## methylated a-SiO2 representing SiOCH, with surface densities of 2.8 nm⁻² for Si-CH3 and 1.4 nm⁻² for OH, reaction O-H* + Ge2H6 → O-GeH2(GeH3)* + H2, A = 1.45 nm² per cell
r2SCAN+rVV10 results
remark: this method missed its lab check on barriers; one patch of a glass that a learned potential made; the slab may have a lower form
activation barrier relative to the adsorbed state: 1.98 eV
transition-state level, with the zero of energy at the separated reactants: 1.55 eV